Calculated properties

crystal	system	method	remark	polar displacement of the metals along the metal-oxygen chain axis at s = 0.07 Å [Å]	polar displacement of the metals along the metal-oxygen chain axis at s = 0.14 Å [Å]	polar displacement of the metals along the metal-oxygen chain axis at s = 0.23 Å [Å]	polar displacement of the metals along the metal-oxygen chain axis at s = 0.37 Å [Å]	polar displacement of the metals along the metal-oxygen chain axis at s = 0.46 Å [Å]
monolayer of TiOI2 isostructural with NbOI2	whole-layer polarization reversal at constant lattice, s the path length counting all atoms	r2SCAN+rVV10	not checked against measurements	0.19	0.16	0.10	0.01	0.00